Simulation summary

At the HSE06 (partly with r²SCAN force constants) + T-matrix and Boltzmann transport level, silicon replacing beryllium in wurtzite BeO in P63mc (direction-averaged, q = +2, n_def = 1e20 cm⁻³, carrier-phonon scattering not included) (remark: the same calculation in r2SCAN missed its lab check on dopants that give free carriers; the defect's scattering is probably a little low) shows a lattice thermal conductivity at 300 K (with only the defect's force-constant change) of 246 W/(m K).
At the transition-state theory on ωB97M-V//r²SCAN+rVV10 level, tricarbonyl(trimethylenemethane)ruthenium adsorbed on a full inhibitor layer of trimethoxy(propyl)silane (bound by Si(nPr)(OMe)3 + H* → SiC5H13O2* + CH4O; 2.8 per nm²), less one molecule per cell, on amorphous SiO2 with 4.1×10¹⁴ OH/cm² (1.45 nm² supercell, gas pressure 10 Pa) (remark: not checked against measurements; one patch of a glass that a learned potential made; the slab has a lower form; with estimated vibrations) shows a log10 of the equilibrium fractional coverage by the intact molecule, ignoring reactions (250 °C) of -6.0.
According to DFT (PBEsol), P21/c ZrO2 with 12.5% of the cations replaced by La, charge-balanced by O vacancies at 3.12% site concentration (fully relaxed Zr28La4O62 supercell, one special quasi-random structure) has a mean static permittivity (at fixed strain) of 21.8, a lowest principal static permittivity (at fixed strain) of 18.8, a middle principal static permittivity (at fixed strain) of 22.4 and a highest principal static permittivity (at fixed strain) of 24.3.
At the DFT (PBEsol) level, anatase TiO2 with 5 Ti replaced by Hf in a supercell of 8 formula units (one quasirandom arrangement, vanishing stress tensor, sp. gr. P2) (remark: not checked against measurements) shows a lowest zone-center optical phonon (24-atom cell, no LO-TO splitting) of 40 cm-1 and a highest zone-center optical phonon (24-atom cell, no LO-TO splitting) of 848 cm-1.
At the ωB97M-V//ωB97X-D3(BJ) level, gaseous Ti(C5Me5)(OMe)2 (name: dimethoxo(pentamethylcyclopentadienyl)titanium) (remark: not checked against measurements) shows a vertical ionization energy of 6.17 eV and an adiabatic ionization energy of 6.02 eV.
According to transition-state theory on optB88-vdW//r²SCAN+rVV10, the reaction Ru(EtCp)(NC4H4) → C11H12NRu* + H* (by C-H scission; Ru(EtCp)(NC4H4) = (ethylcyclopentadienyl)(pyrrolyl)ruthenium) at a full inhibitor layer of aniline (bound by aniline → C6H6N* + ½ H2; 1.9 per nm²) on bare Ru(0001) (1.57 nm² cell, gas at 10 Pa) (remark: not checked against measurements; a spectator ligand has slipped on or left its metal; no path to this product was searched; the inhibitors move aside, over an unknown barrier; with estimated vibrations) has a log10 of the reverse rate constant in s⁻¹ (250 °C) of 6.1.
According to r2SCAN meta-GGA, sulfur at the Σ5 (310)[001] symmetric tilt grain boundary in fcc silver (replacing Ag at the most compressed boundary site, coverage of one solute atom per 1.07 nm²) (remark: this method missed its lab check) has a segregation energy from a substitutional site in bulk Ag (negative if bound) of 0.11 eV.
At the DFT-LDA level, the noncentrosymmetric orthorhombic Pca2₁ polymorph of ZrO2 (ε_biax = +1%, (001) film, monodomain, axes: 1 long, 3 along P (P = 0 in fluorite)) (remark: not checked against measurements) shows an elastic constant C44 of 85 GPa, an elastic constant C55 of 89 GPa and an elastic constant C66 of 122 GPa.
According to ωB97X-D3(BJ), gaseous AlH2I⁻ (doublet, anion of: dihydridoiodoaluminium) has a harmonic wavenumber (mode 1 of 6 in ascending order) of 265 cm-1, a harmonic wavenumber (mode 2 of 6 in ascending order) of 472 cm-1, a harmonic wavenumber (mode 3 of 6 in ascending order) of 583 cm-1, a harmonic wavenumber (mode 4 of 6 in ascending order) of 746 cm-1, a harmonic wavenumber (mode 5 of 6 in ascending order) of 1736 cm-1 and a harmonic wavenumber (mode 6 of 6 in ascending order) of 1739 cm-1.
According to r²SCAN+rVV10, tetragonal (P42/nmc) Hf0.5Zr0.5O2 with Ba on 6.25% of the cation sites and compensating vacancies on 3.12% of the O sites (clamped to the polar phase's (111) plane at +2% biaxial strain, in its own lowest orientation, one quasi-random Hf15Zr15Ba2O62 cell) (remark: the tetragonal cell is distorted, and is tetragonal only on average) has a mean Bader charge of Ba of 1.55 e, a mean Bader charge of Hf of 2.72 e, a mean Bader charge of Zr of 2.69 e and a mean Bader charge of O of -1.36 e.
At the r²SCAN+rVV10//rev-vdW-DF2 level, the step NH2* + O* → NH* + OH* on NiSi2(111) with Si termination (remark: the same calculation in rev-vdW-DF2 missed its lab check) shows an activation barrier from the separately adsorbed reactants of 0.26 eV.
According to ωB97M-V/SMD//B3LYP-D4 with no outer waters, the neutral complex [Zr(C4H3O6)(OH)(H2O)3] in water (pentagonal bipyramidal, singlet, ligand bound by 1 alcohol O and 2 carboxyl O, protonated at alcohol O; ligand, in any protonation state: L-tartrate) has an intrinsic atomic orbital charge on Zr of 1.71 e, an intrinsic atomic orbital charge on the L-tartrate ligand of -1.91 e, a mean intrinsic atomic orbital charge per water ligand of 0.19 e, an intrinsic atomic orbital charge on the hydroxide ligand of -0.37 e and an intrinsic atomic orbital charge on the most positive H of 0.442 e.
According to harmonic transition-state theory on optB88-vdW//rev-vdW-DF2, Ta(NH)I2_ads → Ta(HI)NI_ads on TaN(10-11) (ε phase, N surface termination) (remark: the same calculation in rev-vdW-DF2 missed its lab check on barriers) has a log10 of the forward rate constant in s⁻¹ (200 °C) of -13.1, a log10 of the forward rate constant in s⁻¹ (300 °C) of -8.4, a log10 of the forward rate constant in s⁻¹ (400 °C) of -5.1 and a log10 of the backward rate constant in s⁻¹ (300 °C) of 7.4.
At the RPBE + transition-state theory with a kT/h prefactor level, an O vacancy near the interface of amorphous HfO2 on amorphous In3GaZn2O8 (1.4 Å into the amorphous HfO2 from interface 2, total charge 0, reaction: the O vacancy + H2 → 2 H on its cations) (remark: one path at one site in one model; the H2 is bound to the site; not checked against measurements) shows a log10 of the zero-point-corrected reverse rate per second (at 125 °C) of -1.1 and a log10 of the zero-point-corrected reverse rate per second (at 400 °C) of 4.8.
At the PBE0-D3(BJ) level, the gas-phase reaction WCl4(OiPr)2 → WCl3(OiPr)2 + Cl (remark: the functionals disagree widely) shows a bond dissociation enthalpy at 298 K of 258.6 kJ/mol and a reaction entropy at 298 K and 1 bar of 159 J/(mol K).
According to DFT (PBEsol), the band of the bend of NH bonded to two Si (mixed with the antisymmetric Si-N stretch of NH bonded to two Si; one mode per cell) at the reacting site after the step N-H* + Hf(NMe2)4 → N-Hf(NMe2)3* + HNMe2 on β-Si3N4(0001) with 6.0 NH2/nm² and 6.0 NH/nm² (1.5 nm² surface cell) (remark: not checked against measurements; the product may have lower forms; rough, from few k-points) has an infrared intensity (per cell, summed over both in-plane directions) of 520 km/mol.
According to ωB97M-V/SMD//B3LYP-D4, the intermediate in the aqueous cleavage of the Si-O bond of Si(CH3)(OCH3)(CH2OC(O)(C(CH3)(=CH2)))-OCH3 by OH⁻ (3 further explicit waters, etchant at 1 mol/L, associative path; at this point: adduct) has a Si-O Wiberg bond order (bond to the leaving group) of 0.45, an intrinsic atomic orbital charge on the central Si of 1.62 e and an intrinsic atomic orbital charge on the leaving O of -0.74 e.
At the HISS level, Sn on In's site near the interface of amorphous Al2O3 on bixbyite In2O3(001) (6.6 Å into the bixbyite In2O3 from interface 1) (remark: one site in one model; shallow levels aren't counted) shows a stable charge across the gap of bixbyite In2O3 of 1 e.
At the r²SCAN+rVV10 level, the reaction Si-CH3 + NH3 → Si-NH2 + CH4 of one molecule with one Si-CH3 bond in porous OSG low-k dielectric (SiCOH) with Si:CH3 = 3:2 (represented by Si27C18O45H54) (molecule in place ahead of cleavage of one typical 1.83 Å bond, between the attacked Si center with 3 O and 1 C ligands and a leaving C connected to 3 H and 1 Si at 110, 110 and 112 degrees to that bond) (remark: the glass is a bond-switching model) shows a distance from the attacked Si to the leaving C of 1.83 Å, a distance from the attacked Si to the molecule's N of 4.31 Å, a distance from the molecule's N to the transferred H of 1.02 Å and a distance from the leaving C to the transferred H of 4.41 Å.
At the PBEsol ΔSCF on r²SCAN+rVV10 geometries level, a surface O atom (bonded to 3 Mo, and to Mg of the adsorbate; 0.1 Å above the adsorbate-free surface's top heavy atom; one of 2 alike) beside intact adsorbed MgCp2 on Mo(110)-(2×1) with 0.5 ML of O in threefold hollow sites (adsorbed at a surface density of 0.89 × 10¹⁴ per cm²) (remark: its lab check passed, but had no case like this; partly dissociated, with a bond stretched by over 18%) shows a core-level O 1s binding energy (from the Fermi level, calibrated to one measured line) of 530.65 eV.
According to PBEsol on rescaled r²SCAN geometries, a free-standing 1.21 nm thick (110) film of NiAl in Pm-3m (6 atomic layers, with 8.6 H atoms/nm² adsorbed in an ordered layer on the top face, 300 K, current along [001]) (remark: not checked against measurements) has a ballistic conductance per width (Fermi level shifted by -0.2 eV) of 13.1 G₀/nm, a ballistic conductance per width (Fermi level shifted by -0.1 eV) of 12.1 G₀/nm, a ballistic conductance per width (Fermi level shifted by +0.1 eV) of 12.1 G₀/nm and a ballistic conductance per width (Fermi level shifted by +0.2 eV) of 11.5 G₀/nm.
At the PBE0-D3(BJ) level, the gas-phase reaction GeMe4 + HF → GeMe3F + CH4 (remark: not checked against measurements; the barrier from the reactants' complex may be much higher) shows an activation enthalpy at 298 K (one step, from separated reactants) of 137.3 kJ/mol and an activation entropy at 298 K and 1 bar (one step, from separated reactants) of -130 J/(mol K).
At the PBEsol on rescaled r²SCAN geometries level, O at a vacancy trap on the Cu sublattice of CuAl2 in I4/mcm (O coordinated by 4 Al) (remark: not checked against measurements) shows a binding energy of interstitial O to the vacancy (positive if they attract, without zero-point energy) of 0.11 eV and a binding energy of interstitial O to the vacancy (positive if they attract, with zero-point energy from r2SCAN) of 0.11 eV.
At the HSE06 on r²SCAN+rVV10 geometries level, rs-AlN with 16.7 cation% Mg and 8.33 cation% Ta (fully relaxed Al36Mg8Ta4N48 supercell, one special quasi-random structure) (remark: the same calculation in r2SCAN+rVV10 missed its lab check) shows an energy relative to the wurtzite phase of 183.4 meV per formula unit.